Computed values

amorphous Zr2Al2O7, F on O's site, mean over sites, Fermi level at the valence band's top, against F2 molecules and O2 molecules; HSE06 (remark: this method failed its lab check; a learned potential made the glass); formation energy (charge +1) -3.39 eV
amorphous La2O3, interstitial H, mean over sites, Fermi level at the valence band's top, against H2 molecules; HSE06 (remark: this method failed its lab check; a learned potential made the glass); formation energy (charge +1) -3.25 eV; formation energy (charge 0) 0.95 eV; formation energy (charge -1) 3.27 eV
amorphous HfSiO (atomic ratio Hf:Si:O = 16.7:16.7:66.7), interstitial H, site-averaged, E_F at the VBM, chemical potential referenced to molecular H2; HSE06 (remark: this method failed its lab check; a learned potential made the glass; the carrier often lies away from the defect); formation energy (charge 0) 1.63 eV
amorphous AlO (atomic ratio Al:O = 40:60), Ta incorporated on the Al site, average over sites, Fermi level at the valence band maximum, μ_Ta from bcc Ta and μ_Al from fcc Al; r2SCAN (remark: the same calculation in HSE06 failed its lab check; a learned potential made the glass); formation energy (charge +2) -1.42 eV; formation energy (charge +1) 1.01 eV; formation energy (charge 0) 4.24 eV; formation energy (charge -1) 8.05 eV
amorphous GaO (atomic ratio Ga:O = 40:60), Pt incorporated on the Ga site, averaged over sites, Fermi level at the valence band maximum, referenced to fcc Pt and alpha-Ga; r2SCAN (remark: the same calculation in HSE06 failed its lab check; a learned potential made the glass); formation energy (charge +1) 3.59 eV; formation energy (charge 0) 5.02 eV; formation energy (charge -1) 6.83 eV; formation energy (charge -2) 10.12 eV; formation energy (charge -3) 13.05 eV
amorphous Ta2O5, interstitial C, mean over sites, Fermi level at the valence band's top, against graphite; r2SCAN (remark: the same calculation in HSE06 failed its lab check; a learned potential made the glass); formation energy (charge -2) 9.92 eV; formation energy (charge -3) 13.32 eV; formation energy (charge -4) 16.06 eV
amorphous InO (atomic ratio In:O = 40:60), interstitial F, site-averaged, E_F at the VBM, chemical potential referenced to molecular F2; HSE06 (remark: this method failed its lab check; a learned potential made the glass); formation energy (charge 0) -0.81 eV; formation energy (charge -1) 0.23 eV